DFT results

Within r2SCAN+rVV10, Cu5S4Se [No. 166] is found to have a volume of 17.1 Å³/atom.
Within r²SCAN, the (11-20) facet of AlAs2GaSZn [No. 156] is found to have a surface energy of 0.67 J/m2.
Zr2Zn2Sn [Fdd2] was studied in r²SCAN, where its density equals 7.52 g/cm³, its energy above competing phases equals 103 meV/atom, its cohesive energy equals 3.90 eV/atom and its states at Fermi level equals 0.73 per eV per atom.
Within r2SCAN+rVV10, CuF8W [No. 2] is found to have a largest atomic moment of 0.76 μB, a magnetisation of 0.00 T and a lead of parallel spins over the best other order of -8 meV per magnetic atom.